DFT results

wurtzite AlN with 16.7% Ca and 16.7% Zr on the cation sublattice, uniform switching path through layered-hexagonal, (0001) film, ε_biax = +2%, one quasirandom Al₃₂Ca₈Zr₈N₄₈ cell; r²SCAN+rVV10; anion switching displacement relative to the cations (mean): 0.994 Å; average dynamical charge per anion along the switching path: -3.10 e